{"formula": "SnGeS4", "sg": "I-4", "case": "+4.5% biaxial strain in the (100) plane", "xc": "DFT-PBEsol", "remark": "without LO-TO splitting", "highest zone-center phonon frequency [cm⁻¹]": 377}
{"formula": "In3Al2AsSb4", "sg": "R3m", "case": "at 4.5 GPa", "xc": "BEEF-vdW", "remark": "without LO-TO splitting", "highest zone-center phonon frequency [cm⁻¹]": 363}